With DFT (r2SCAN), we obtain for an O atom (bonded to 2 Ga and 1 Zn; 3.57 Å from the defect) at an O vacancy (charge 0; the missing O was bonded to 1 In, 1 Ga and 1 Zn; nearest metals Ga at 1.5 Å, Zn at 1.8 Å, In at 1.8 Å, In at 3.4 Å and Zn at 3.4 Å) in a-InGaZnO₄ (cooling rate 3 K/ps) (remark: not checked against measurements; a learned potential made the glass; with the core hole its sign may differ) an initial-state O 1s binding-energy shift (relative to its element's mean in the defect-free film) of -0.37 eV and an initial-state O 1s binding-energy shift (relative to the same atom without the defect) of -0.06 eV.